First-principles data

Task: estimate the r²SCAN+rVV10 result for polar orthorhombic (Pca21) HfO2 with Ta on 3.12% of the cation sites and N on 1.56% of the anion sites (stress-free, one quasi-random Hf31TaO63N cell).
Answer: mean Born effective charge of Ta 6.06 e, mean Born effective charge of Hf 5.22 e, mean Born effective charge of O -2.61 e and mean Born effective charge of N -3.20 e

Task: estimate the LC-ωPBE-D3(BJ)/SMD//B3LYP-D4 result for Si–C scission (cluster: Si(CH₃)₂(OH)-CH₃, model for: low-k OSG, etchant: aq. HF₂⁻) (3 further explicit waters, etchant at 1 mol/L, direct path with no adduct) (remark: this method missed its lab check).
Answer: Gibbs energy of the reactant complex relative to the separated reactants (25 °C) 25.3 kJ/mol, Gibbs energy of the transition state relative to the separated reactants (Si-F forms, Si-C breaks and H transfer, 25 °C) 172.5 kJ/mol and Gibbs energy of the product complex relative to the separated reactants (25 °C) -75.2 kJ/mol

Task: estimate the a collision-limit estimate on ωB97M-V//PBE0-D3(BJ) result for the gas-phase reaction Zr(SiCl3)Cl3 → ZrCl3 + SiCl3 (remark: not checked against measurements).
Answer: log10 of an upper bound on the high-pressure rate constant in s⁻¹ (200 °C) -6.8, log10 of an upper bound on the high-pressure rate constant in s⁻¹ (300 °C) -2.2 and log10 of an upper bound on the high-pressure rate constant in s⁻¹ (400 °C) 1.0

Q: What does ωB97M-V/SMD//B3LYP-D4 give for the second transition state in the aqueous cleavage of the Si-C bond of Si(OH)3-CH2SiH3 (a cluster model of SiC or SiCO) by HF (2 further explicit waters, etchant at 1 mol/L, dissociative path; at this point: Si-F forms and 2 H transfers)?
A: The intrinsic atomic orbital charge on the central Si is 1.85 e, the intrinsic atomic orbital charge on the leaving C is -0.89 e and the Si-F Wiberg bond order (forming bond) is 0.08.